First-principles data

| crystal | space group | system | method | remark | result |
|---|---|---|---|---|---|
| tetragonal HfBa₂Te₂S₂ (100) | #139 | top layer HfBa2Te2S2, then HfBa2Te2S2 | r2SCAN+rVV10 | - | Te surface-atom displacement along the outward normal, referenced to the slab center 0.10 Å; Ba surface-atom displacement along the outward normal, referenced to the slab center -0.28 Å; Hf surface-atom displacement along the outward normal, referenced to the slab center -0.14 Å; S surface-atom displacement along the outward normal, referenced to the slab center 0.07 Å |
| hexagonal Ga₂Ir₃Y (0001) | #191 | top layer YGa₂, then 3 Ir | DFT-r2SCAN | - | vacuum work function 4.12 eV |
| monoclinic VK₃O₃S | #11 | Si_V center | r2SCAN with HSE06 band edges | - | unpaired electron count at charge 0 1; unpaired electron count at charge -1 0.00 |
| wollastonite-2M (calcium metasilicate) | - | small hole polaron | DFT-r2SCAN | - | self-trapping energy 1.19 eV; level energy relative to the VBM (E − E_VBM) 2.63 eV; lattice distortion energy 1.44 eV; hopping barrier 0.49 eV |
| C6H5K2NaO7 | P-1 | (001) surface, ending in H over O, from the bulk band edges | DFT-HSE06 | - | valence band maximum below the vacuum level 6.25 eV |
| orthorhombic K₂HgCl₄·H₂O (001) | #55 | top layer K₂Cl₂, then HgO, from the bulk band edges | DFT-HSE06 | - | valence band maximum below the vacuum level 6.68 eV |
| tetragonal ZnAg₂Ca₃ (100) | #123 | top layer half a plane of Ag₂Zn, then 3 Ca | DFT-r2SCAN | - | Ag surface-atom displacement along the outward normal, referenced to the slab center -0.22 Å; Zn surface-atom displacement along the outward normal, referenced to the slab center -0.34 Å |
| orthorhombic SrSi₆N₈ | #44 | v_N center, Wyckoff position 4c at (0.21, 0, 0.56) | DD-RSH-CAM | further charges may be stable | E(+2/+1) - E_VBM 0.77 eV; E_CBM - E(+2/+1) 4.63 eV; E(+1/0) - E_VBM 4.07 eV; E_CBM - E(+1/0) 1.33 eV; E(0/-1) - E_VBM 4.42 eV; E_CBM - E(0/-1) 0.97 eV |